According to r²SCAN+rVV10, TlPHSe3 (space group C2/m) has a H–Se nearest-neighbor distance of 1.76 Å, a P–Se nearest-neighbor distance of 2.14 Å and a Tl–Se nearest-neighbor distance of 3.24 Å.

According to r2SCAN, orthorhombic Ta3CAs (space group Cmcm, orthorhombic) has a Ta–C nearest-neighbor distance of 2.11 Å and a Ta–As nearest-neighbor distance of 2.62 Å.

According to r2SCAN, monoclinic RbBiMo2O8 (rubidium bismuth double molybdate) (space group P21/c, monoclinic) has a Mo–O nearest-neighbor distance of 1.71 Å, a Bi–O nearest-neighbor distance of 2.26 Å and a Rb–O nearest-neighbor distance of 2.83 Å.

At the r²SCAN+U level, cubic Rb2LiUCl6 (space group Fm-3m, cubic) shows a Li–Cl nearest-neighbor distance of 2.55 Å, a U–Cl nearest-neighbor distance of 2.74 Å and a Rb–Cl nearest-neighbor distance of 3.74 Å.

At the r2SCAN level, Ca6Rh2Pd (space group Immm) shows a NN Rh–Rh separation of 2.62 Å, a Ca–Rh nearest-neighbor distance of 2.84 Å, a Rh–Pd nearest-neighbor distance of 2.99 Å and a Ca–Pd nearest-neighbor distance of 3.15 Å.

According to r2SCAN, orthorhombic ZrTiCuZn (space group Pma2, orthorhombic) has a Ti–Cu nearest-neighbor distance of 2.56 Å, a Ti–Zn nearest-neighbor distance of 2.71 Å and a Zr–Cu nearest-neighbor distance of 2.75 Å.

According to r2SCAN, ScNi2Ge3 (space group I4/mmm) has a Ni–Ge nearest-neighbor distance of 2.27 Å and a Sc–Ge nearest-neighbor distance of 2.96 Å.

According to r2SCAN, monoclinic Ti5TaC3 (space group C2/m, monoclinic) has a Ti–C nearest-neighbor distance of 2.11 Å and a Ta–C nearest-neighbor distance of 2.13 Å.